Calculated properties

With DFT (r2SCAN), we obtain for KTl₂ReF₈ (space group P2/m) an electron DOS mass mde of 14 m_0, a CB effective density of states at 300 K of 1.4e+21 cm^-3, an energy distance to the next-lowest conduction band with the same spin orientation of 0.83 eV, a density-of-states mass md* for holes of 21 m_0, an effective density of states in the valence band at 300 K of 2.4e+21 cm^-3 and a valence-band separation Ev1 − Ev2 within the VBM spin channel of 0.14 eV.
Calculations on Na₃Y₂MnS₆ (space group C2/m) with DFT (r2SCAN) yield a mean atoms-in-molecules (AIM) charge on Na of 0.86 e, a mean atoms-in-molecules (AIM) charge on Y of 2.03 e, a mean atoms-in-molecules (AIM) charge on Mn of 1.38 e and a mean atoms-in-molecules (AIM) charge on S of -1.34 e.